Relaxed structures from a DFT study of interstitial N at the 1/2⟨111⟩ screw dislocation in Ta (Im-3m)

They can include metastable forms and reference structures, such as a clean host or a free molecule. Learned potentials proposed many of the starting structures, and made any amorphous part.

The defect in the dipole's cell (NTa405), relaxed in PBEsol with the first 213 atoms held:
406
Lattice="20.1175 -20.9409 1.3583 20.1175 20.9409 -1.3583 0 0 8.5265" pbc="T T T"
Ta 11.43 10.471 -0.601
Ta 15.443 8.143 -0.408
Ta 23.479 8.151 -0.363
Ta 23.48 12.792 -0.355
Ta 19.458 5.823 -0.274
Ta 19.456 10.471 -0.34
Ta 19.476 1.164 -0.065
Ta 6.075 5.815 -0.018
Ta 15.485 -1.178 0.117
Ta 10.098 3.543 0.249
Ta 4.705 -1.177 0.336
Ta 10.095 8.146 0.263
Ta 27.534 -8.144 0.534
Ta 11.452 -3.509 0.509
Ta 14.115 5.815 0.529
Ta 14.104 10.471 0.475
Ta 26.17 12.791 0.496
Ta 18.118 8.146 0.607
Ta 22.138 10.472 0.596
Ta 18.118 12.797 0.62
Ta 8.746 1.156 0.714
Ta 4.737 3.485 0.741
Ta 22.137 5.828 0.661
Ta 22.138 15.115 0.682
Ta 18.129 3.491 0.756
Ta 7.401 -5.836 0.891
Ta 14.124 1.143 0.868
Ta 22.152 1.173 0.875
Ta 18.154 -1.172 1.024
Ta 22.176 -3.49 1.143
Ta 8.749 5.826 1.104
Ta 18.168 -5.827 1.238
Ta 3.366 -3.504 1.169
Ta 7.351 -1.213 1.179
Ta 22.187 -8.145 1.292
Ta 14.141 -3.52 1.258
Ta 26.201 -10.47 1.424
Ta 12.771 8.145 1.365
Ta 12.771 3.489 1.484
Ta 16.779 10.472 1.513
Ta 24.824 10.471 1.48
Ta 10.095 -5.832 1.634
Ta 10.096 -1.192 1.639
Ta 16.785 5.818 1.579
Ta 20.797 8.15 1.568
Ta 20.796 12.794 1.581
Ta 24.825 15.109 1.56
Ta 20.803 3.499 1.711
Ta 16.803 1.158 1.829
Ta 7.421 3.49 1.853
Ta 6.049 -3.521 2.023
Ta 20.829 -1.164 1.964
Ta 16.823 -3.507 2.117
Ta 12.84 -1.213 2.105
Ta 20.847 -5.822 2.173
Ta 11.442 5.825 2.249
Ta 11.43 10.471 2.241
Ta 24.862 -12.799 2.291
Ta 24.862 -8.143 2.306
Ta 12.789 -5.837 2.379
Ta 6.066 1.143 2.444
Ta 15.443 8.143 2.435
Ta 28.875 -10.47 2.5
Ta 23.479 8.151 2.48
Ta 19.456 10.471 2.502
Ta 23.48 12.792 2.488
Ta 11.444 1.152 2.59
Ta 15.453 3.483 2.594
Ta 19.458 5.823 2.568
Ta 8.746 -8.153 2.663
Ta 8.739 -3.509 2.764
Ta 19.476 1.164 2.777
Ta 6.075 5.815 2.825
Ta 19.502 -3.498 3.03
Ta 15.485 -1.178 2.959
Ta 10.098 3.543 3.091
Ta 10.095 8.146 3.105
Ta 23.526 -10.471 3.228
Ta 19.508 -8.149 3.173
Ta 15.482 -5.833 3.197
Ta 23.52 -5.817 3.162
Ta 4.705 -1.177 3.178
Ta 14.104 10.471 3.317
Ta 26.17 12.791 3.339
Ta 27.534 -12.796 3.361
Ta 27.534 -8.144 3.376
Ta 11.452 -3.509 3.352
Ta 14.115 5.815 3.371
Ta 18.118 8.146 3.449
Ta 22.138 10.472 3.438
Ta 22.137 5.828 3.503
Ta 18.118 12.796 3.462
Ta 22.138 15.115 3.524
Ta 8.746 1.156 3.556
Ta 4.737 3.485 3.583
Ta 18.129 3.491 3.598
Ta 7.401 -5.836 3.733
Ta 14.124 1.143 3.71
Ta 22.152 1.173 3.717
Ta 18.154 -1.172 3.866
Ta 8.749 5.826 3.946
Ta 3.366 -3.504 4.011
Ta 22.176 -3.49 3.985
Ta 7.351 -1.213 4.021
Ta 22.187 -8.145 4.134
Ta 18.168 -5.827 4.08
Ta 14.141 -3.52 4.1
Ta 12.771 8.145 4.207
Ta 26.201 -10.47 4.266
Ta 12.771 3.489 4.326
Ta 24.824 10.471 4.322
Ta 16.785 5.818 4.422
Ta 20.797 8.15 4.41
Ta 16.779 10.472 4.355
Ta 20.796 12.794 4.423
Ta 24.825 15.109 4.402
Ta 10.095 -5.832 4.476
Ta 10.096 -1.192 4.481
Ta 20.803 3.499 4.553
Ta 16.803 1.158 4.671
Ta 7.421 3.49 4.695
Ta 20.829 -1.164 4.806
Ta 6.049 -3.521 4.865
Ta 12.84 -1.213 4.947
Ta 20.846 -5.822 5.015
Ta 16.823 -3.507 4.959
Ta 24.862 -12.799 5.134
Ta 24.862 -8.143 5.149
Ta 11.441 5.825 5.091
Ta 11.43 10.471 5.083
Ta 12.789 -5.837 5.221
Ta 28.875 -10.47 5.342
Ta 6.066 1.143 5.286
Ta 15.443 8.143 5.277
Ta 23.479 8.151 5.322
Ta 19.456 10.471 5.344
Ta 23.48 12.792 5.33
Ta 11.444 1.152 5.432
Ta 15.453 3.483 5.436
Ta 19.458 5.823 5.41
Ta 8.746 -8.153 5.505
Ta 8.739 -3.509 5.606
Ta 19.476 1.164 5.619
Ta 6.075 5.815 5.667
Ta 15.485 -1.178 5.801
Ta 19.502 -3.498 5.872
Ta 10.098 3.543 5.934
Ta 10.094 8.146 5.947
Ta 19.508 -8.149 6.015
Ta 15.482 -5.833 6.039
Ta 23.52 -5.817 6.004
Ta 4.705 -1.177 6.02
Ta 23.526 -10.471 6.07
Ta 27.534 -12.796 6.204
Ta 27.534 -8.144 6.218
Ta 11.452 -3.509 6.194
Ta 14.115 5.815 6.213
Ta 14.104 10.471 6.159
Ta 26.17 12.791 6.181
Ta 22.137 5.828 6.345
Ta 18.118 8.146 6.291
Ta 22.138 10.472 6.28
Ta 18.118 12.796 6.304
Ta 8.746 1.156 6.398
Ta 4.736 3.485 6.425
Ta 18.129 3.491 6.441
Ta 22.138 15.115 6.365
Ta 7.401 -5.836 6.575
Ta 14.124 1.143 6.553
Ta 22.152 1.173 6.559
Ta 18.154 -1.172 6.708
Ta 22.176 -3.49 6.827
Ta 8.749 5.826 6.788
Ta 18.168 -5.827 6.922
Ta 3.366 -3.504 6.854
Ta 14.141 -3.52 6.942
Ta 7.351 -1.213 6.863
Ta 22.187 -8.145 6.976
Ta 12.771 8.145 7.049
Ta 26.201 -10.47 7.108
Ta 12.771 3.489 7.168
Ta 16.779 10.472 7.197
Ta 24.824 10.471 7.163
Ta 24.825 15.109 7.244
Ta 10.095 -5.832 7.318
Ta 10.096 -1.192 7.323
Ta 16.785 5.818 7.263
Ta 20.797 8.15 7.252
Ta 20.796 12.794 7.264
Ta 20.803 3.499 7.395
Ta 16.803 1.158 7.513
Ta 7.421 3.49 7.536
Ta 20.829 -1.164 7.649
Ta 6.049 -3.521 7.707
Ta 16.823 -3.507 7.802
Ta 12.839 -1.213 7.789
Ta 20.847 -5.822 7.858
Ta 11.442 5.825 7.933
Ta 24.862 -12.799 7.976
Ta 24.862 -8.143 7.991
Ta 12.789 -5.837 8.063
Ta 6.066 1.143 8.128
Ta 28.875 -10.47 8.185
Ta 8.746 -8.153 8.347
Ta 11.444 1.152 8.274
Ta 15.453 3.483 8.277
Ta 8.739 -3.509 8.448
Ta 19.502 -3.498 8.715
Ta 23.52 -5.817 8.846
Ta 23.526 -10.471 8.913
Ta 19.508 -8.149 8.858
Ta 15.482 -5.833 8.882
Ta 27.534 -12.796 9.046
Ta 20.804 17.443 -1.114
Ta 27.515 10.471 -0.53
Ta 15.445 12.796 -0.402
Ta 19.461 15.121 -0.261
Ta 23.478 3.51 -0.202
Ta 34.239 3.522 -0.136
Ta 19.473 19.78 -0.049
Ta 23.5 -1.159 0.086
Ta 32.771 1.033 0.157
Ta 36.904 -1.152 0.317
Ta 30.218 5.822 0.306
Ta 27.527 -3.491 0.436
Ta 26.17 8.152 0.502
Ta 11.44 -8.154 0.6
Ta 30.075 1.209 0.673
Ta 26.159 3.521 0.687
Ta 31.558 -5.835 0.788
Ta 18.129 17.457 0.755
Ta 32.924 5.863 0.974
Ta 35.573 -3.49 1.096
Ta 26.172 -1.152 1.08
Ta 31.524 -1.227 1.089
Ta 18.176 -15.107 1.198
Ta 22.191 -12.795 1.276
Ta 18.171 -10.465 1.297
Ta 28.866 8.152 1.313
Ta 14.133 -12.769 1.387
Ta 14.133 -8.146 1.408
Ta 26.191 -5.816 1.375
Ta 12.77 12.791 1.373
Ta 3.386 1.158 1.478
Ta 35.52 1.214 1.45
N 33.593 2.318 1.523
Ta 28.838 3.549 1.505
Ta 10.09 -10.471 1.632
Ta 30.21 -8.148 1.635
Ta 24.82 5.835 1.561
Ta 16.791 15.123 1.584
Ta 30.198 -3.548 1.66
Ta 20.804 17.444 1.728
Ta 24.821 1.179 1.824
Ta 20.821 -19.78 1.878
Ta 34.236 -5.826 1.895
Ta 31.673 3.455 1.9
Ta 16.833 -17.419 2.051
Ta 20.852 -15.117 2.135
Ta 34.239 -1.199 2.121
Ta 31.558 8.151 2.073
Ta 16.834 -12.768 2.238
Ta 20.853 -10.468 2.235
Ta 24.848 -3.486 2.165
Ta 28.861 -1.149 2.244
Ta 16.827 -8.146 2.258
Ta 2.036 -1.172 2.266
Ta 27.516 10.469 2.312
Ta 12.786 -10.46 2.426
Ta 38.272 1.17 2.406
Ta 27.522 5.839 2.395
Ta 15.445 12.796 2.44
Ta 28.866 -5.826 2.498
Ta 23.479 3.509 2.64
Ta 19.462 15.12 2.581
Ta 27.475 1.21 2.708
Ta 32.9 -3.513 2.841
Ta 34.4 3.706 2.81
Ta 19.474 19.775 2.791
Ta 23.501 -1.159 2.928
Ta 19.508 -17.442 2.97
Ta 23.522 -15.125 3.131
Ta 15.519 -15.04 3.137
Ta 30.225 5.813 3.136
Ta 19.52 -12.787 3.153
Ta 36.911 -1.15 3.151
Ta 32.955 1.128 3.166
Ta 15.48 -10.455 3.258
Ta 27.53 -3.491 3.279
Ta 26.172 8.152 3.343
Ta 11.441 -8.152 3.441
Ta 30.156 1.216 3.512
Ta 26.158 3.518 3.525
Ta 31.558 -5.832 3.631
Ta 18.134 17.448 3.599
Ta 32.912 5.874 3.838
Ta 22.179 -17.453 3.932
Ta 35.579 -3.491 3.938
Ta 26.181 -1.15 3.919
Ta 31.541 -1.22 3.919
Ta 18.188 -15.099 4.041
Ta 22.194 -12.794 4.118
Ta 18.171 -10.464 4.14
Ta 14.14 -12.76 4.233
Ta 26.192 -5.814 4.217
Ta 28.868 8.149 4.154
Ta 12.771 12.789 4.215
Ta 14.134 -8.145 4.251
Ta 3.385 1.157 4.321
Ta 35.613 1.175 4.307
Ta 28.822 3.532 4.343
Ta 24.821 5.835 4.403
Ta 16.791 15.122 4.426
Ta 10.091 -10.468 4.474
Ta 30.21 -8.147 4.477
Ta 30.203 -3.541 4.502
Ta 20.805 17.442 4.57
Ta 20.827 -19.783 4.719
Ta 34.236 -5.825 4.737
Ta 24.822 1.176 4.663
Ta 31.581 3.49 4.772
Ta 16.895 -17.424 4.911
Ta 31.558 8.159 4.917
Ta 20.854 -15.116 4.976
Ta 24.85 -3.487 5.008
Ta 34.236 -1.176 4.956
Ta 16.838 -12.768 5.085
Ta 20.854 -10.467 5.078
Ta 16.827 -8.145 5.101
Ta 2.035 -1.173 5.109
Ta 28.869 -1.143 5.081
Ta 27.515 5.841 5.238
Ta 27.516 10.469 5.153
Ta 12.788 -10.462 5.267
Ta 28.866 -5.825 5.339
Ta 38.272 1.165 5.254
Ta 15.445 12.796 5.282
Ta 19.461 15.12 5.425
Ta 27.462 1.204 5.547
Ta 23.477 3.508 5.481
Ta 34.293 3.539 5.543
Ta 19.471 19.779 5.636
Ta 32.901 -3.506 5.682
Ta 19.52 -17.444 5.816
Ta 23.501 -1.16 5.769
Ta 15.498 -15.086 6.003
Ta 23.522 -15.125 5.973
Ta 19.521 -12.786 5.996
Ta 36.911 -1.165 6.001
Ta 32.9 1.166 5.958
Ta 30.215 5.832 5.985
Ta 15.482 -10.457 6.099
Ta 27.533 -3.491 6.123
Ta 26.169 8.152 6.185
Ta 11.441 -8.154 6.284
Ta 30.119 1.216 6.356
Ta 26.146 3.519 6.368
Ta 18.128 17.455 6.439
Ta 31.557 -5.833 6.47
Ta 32.927 5.831 6.667
Ta 22.178 -17.453 6.776
Ta 35.574 -3.498 6.778
Ta 26.176 -1.154 6.761
Ta 31.547 -1.197 6.753
Ta 18.18 -15.11 6.886
Ta 22.193 -12.794 6.96
Ta 18.17 -10.468 6.982
Ta 28.861 8.156 6.996
Ta 14.134 -12.773 7.079
Ta 14.135 -8.146 7.093
Ta 26.192 -5.815 7.059
Ta 35.574 1.164 7.132
Ta 12.77 12.789 7.057
Ta 3.382 1.157 7.163
Ta 28.8 3.538 7.185
Ta 24.816 5.837 7.246
Ta 10.09 -10.469 7.318
Ta 30.211 -8.146 7.319
Ta 30.206 -3.543 7.345
Ta 16.791 15.122 7.27
Ta 24.814 1.176 7.507
Ta 20.827 -19.781 7.563
Ta 34.234 -5.827 7.58
Ta 31.531 3.503 7.597
Ta 16.827 -17.434 7.748
Ta 20.848 -15.12 7.82
Ta 24.848 -3.488 7.849
Ta 34.241 -1.206 7.787
Ta 31.554 8.146 7.757
Ta 16.829 -12.78 7.923
Ta 20.852 -10.468 7.92
Ta 16.827 -8.147 7.943
Ta 28.861 -1.156 7.921
Ta 2.031 -1.172 7.952
Ta 12.785 -10.465 8.111
Ta 38.252 1.171 8.1
Ta 27.514 5.844 8.079
Ta 28.868 -5.821 8.181
Ta 27.445 1.202 8.39
Ta 32.9 -3.514 8.525
Ta 19.497 -17.447 8.657
Ta 15.493 -15.082 8.836
Ta 23.52 -15.125 8.815
Ta 19.515 -12.789 8.836
Ta 15.479 -10.461 8.94
Ta 22.173 -17.454 9.617
